Computed values

AlAs<sub>2</sub>Ga<sub>2</sub>P (space group P3m1), -0.75% (11-20) biaxial strain; DFT-r2SCAN; unit-cell parameter a: 3.943 Å; unit-cell parameter c: 9.627 Å; mass density: 4.423 g/cm^3; average nearest-neighbor distance ⟨d<sub>NN</sub>⟩: 2.397 Å; shortest Ga–neighbor distance in the first coordination shell: 2.361 Å; maximum first-shell bond length around gallium: 2.433 Å
BiFe<sub>2</sub>O<sub>6</sub>Sc (space group R3), -1.5% (0001) biaxial strain; DFT (LDA); cell volume per atom: 10.5 Å^3/atom